First-principles data

AuRu₄Ta in F4̄3m, in the TaFe₄Au lattice
functional: hybrid DFT (HSE06)
bulk modulus B: 389 GPa

Cu₂HPSe₄ in P1
functional: MS-PBEl
remark: doubtful: it includes the strain energy of another functional's geometry
E_form: -0.02 eV atom⁻¹

In₂LaNaI₆ in R3
functional: PET-OMat-S (machine-learned potential)
volume per atom: 46.8 Å³ per atom

ordered Ga₀.₆₂₅Al₀.₃₇₅As in Cm, under an applied pressure of 2 GPa
functional: DFT (LDA)
volume per atom: 21.7 Å³ per atom

TiCaSrO₄ in Cmcm
functional: mBJ
remark: doubtful
harmonic average of the effective mass of holes over crystal directions: 1.741 m_e

PdNi in Pmma, under an applied pressure of 9 GPa
functional: TM
computed energy band gap: 0.00 eV

Co₃Cr₂ in I4/mmm
functional: MS-PBEl
DOS within ~0.2 eV of E_F: 0.822 states/eV per atom

ZrCr₄Se₈ in P3̄m1
functional: hybrid DFT (HSE06)
maximum site-projected spin moment: 3.067 Bohr magnetons

Pb₃Mg₂Se₃S₂ in Imm2, uniaxial [100] strain of -1.5%
functional: OFR2
computed energy band gap: 0.75 eV

Ga₂Ni₃Sc in P6₃/mmc, -3% [0001] uniaxial strain, lateral dimensions fixed
functional: mTASK
DOS within ~0.4 eV of E_F: 0.409 states/eV per atom

ordered Tl₂Cd₀.₅Hg₀.₅SiTe₄ in P4̄2m
functional: DFT (LDA)
computed direct band gap: 0.615 eV

TiP-type HfAs, (0001) in-plane biaxial strain of +1%
functional: DFT (r2SCAN)
lattice parameter a: 3.825 Å
c lattice constant: 12.55 Å
crystal density: 10.58 g cm⁻³
average nearest-neighbor distance: 2.681 Å
min. As–1NN distance: 2.651 Å
maximum distance from As to its first-shell neighbors: 2.770 Å
measured: unstrained HfAs (TiAs type, P63/mmc): a = 3.765, c = 12.68 Å (298 K)

Cu₂SiSe₃ in P2₁/c, (001) in-plane biaxial strain of -0.75%
functional: DFT (r2SCAN)
harmonic average of the effective mass of holes over crystal directions: 1.073 m_e

černýite (copper cadmium tin sulfide)
functional: vdW-DF3-opt2
computed energy band gap: 0.00 eV
measured: optical gap = 1.37 eV

RuCo₂IrSi₄ in Pmmm, under an applied pressure of 15 GPa
functional: LDA (VWN)
DOS within ~0.2 eV of E_F: 0.427 states/eV per atom

Fe3GaSn2 in P6/mmm
functional: DFT (PBEsol)
remark: not the ground state
longitudinal acoustic velocity (polycrystalline average): 5.304 km/s
polycrystalline shear wave velocity: 2.930 km/s
θ_D from the mean sound velocity: 383.8 K